Computed values

| compound | space group | functional | r2SCAN gap with the coupling [eV] |
|---|---|---|---|
| Cs₃Ag(PO₄)₂ | C2/m | r²SCAN + spin-orbit coupling | 1.07 |
| HfNH | F-43m | r²SCAN + spin-orbit coupling | 2.40 |
| BaSr₂Bi₂ | P3̄m1 | r²SCAN + spin-orbit coupling | 1.06 |
| BiCu₃Se₃ | R3̄ | r²SCAN + spin-orbit coupling | 0.34 |
| CsMgSbTe₃ | Cmc2₁ | r²SCAN + spin-orbit coupling | 0.68 |
| BiCrO₄Cl | C2/m | r²SCAN + spin-orbit coupling | 2.22 |
| K₂OsO₂Br₄ | I4/mmm | r²SCAN + spin-orbit coupling | 1.96 |
| C₁₂H₂₂Se₂Si₂ | P1̄ | r²SCAN + spin-orbit coupling | 3.69 |
| TaNbO₅ | P2₁/c | r²SCAN + spin-orbit coupling | 3.10 |
| C₂H₇N | P2₁/c | r²SCAN + spin-orbit coupling | 5.70 |
| CsNaLiAs | P21/m | r²SCAN + spin-orbit coupling | 0.91 |
| C₁₃H₁₄FNO₆ | P1̄ | r²SCAN + spin-orbit coupling | 2.67 |